First-principles data

1. Al/Co-terminated CoAl(110) with F in a subsurface interstitial position, F coverage of 1.5 atoms/nm², most favorable site 2.15 to 4.3 Å beneath the surface: rev-vdW-DF2 h_F above the clean-surface top atomic plane -2.24 Å, F–Co NN distance 1.88 Å, F–Al NN distance 1.91 Å, F Bader charge -0.99 e
2. isolated neutral Mn–Te diatomic system, ΔE = E<sub>pair</sub> − ΣE_atom, lowest electronic state identified: scalar-relativistic LDA (remark: not checked against measurements) energy relative to the separated atoms at R = 0.7 Å 630.6 eV, energy relative to the separated atoms at R = 0.8 Å 390.9 eV, energy relative to the separated atoms at R = 0.9 Å 251.5 eV, energy relative to the separated atoms at R = 1 Å 162.6 eV, energy relative to the separated atoms at R = 1.1 Å 103.8 eV, energy relative to the separated atoms at R = 1.2 Å 66.54 eV
3. h-BN, interstitial Si atom: HSE06 (remark: a lower state may be missing; the host's gap may be too narrow; this method missed its lab check) (+1/+2) level relative to the valence band maximum 2.41 eV, (+1/+2) level's depth below the conduction band minimum 3.11 eV, (0/+1) level relative to the valence band maximum 2.67 eV, (0/+1) level's depth below the conduction band minimum 2.84 eV, (−1/0) level relative to the valence band maximum 3.96 eV, (−1/0) level's depth below the conduction band minimum 1.55 eV
4. Cl_i defect in amorphous In-Ga oxide, cation ratio In:Ga = 1:2, at a site where it relaxes in charge state -1 to a chloride ion with one Cl–Ga bond of 2.50 Å and two Cl–In bonds of 2.85 and 2.87 Å, Fermi level at the CBM, relative to ½Cl<sub>2</sub>: r2SCAN (remark: a learned potential made the glass; not checked against measurements; one site in one model) defect formation energy, q = -1 -0.46 eV
5. InGaZnO4 in P2/m, Mg on Zn's site next to W on In's site, Ga and Zn ordered in rows, charge +3, on the In site with 6 O at 2.15 to 2.21 Å, atom: O with 1 W at 1.88 Å, 1 Mg at 2.09 Å and 1 In at 2.32 Å, 1.9 Å from the defect: PBEsol ΔSCF on r2SCAN geometries (remark: such values missed their lab check) O 1s XPS chemical shift vs. the equivalent site in the defect-free crystal 1.44 eV, O 1s core-level shift with respect to the site-averaged pristine bulk value 1.21 eV
6. 4-formula-unit perovskite SrTiO<sub>3</sub> cell containing 1 In and 1 Ta in place of Ti atoms, stress-free P1 cell, most stable ordering found, pseudocubic frame with a ≤ b ≤ c: r2SCAN+rVV10 (remark: not checked against measurements) cell length a 3.967 Å, lattice constant b 3.974 Å, lattice constant c 3.995 Å, volume per formula unit 62.98 Å^3, average M–X–M angle between connected octahedra 165.0 deg, maximum deviation of the cell angles from 90° 0.2 deg
7. the gas-phase dissociative electron attachment e⁻ + GaMe2(Me-amd) → GaMe2⁻ + Me-amd, Me-amd: N,N'-dimethylacetamidinato: ωB97M-V//ωB97X-D3(BJ) (remark: not checked against measurements) thermochemical threshold E<sub>th</sub>(0 K) 3.17 eV
8. gaseous W(CO)3(PH3), name: tricarbonyl(phosphine)tungsten: ωB97X-D3(BJ) zero-point energy 1.449 eV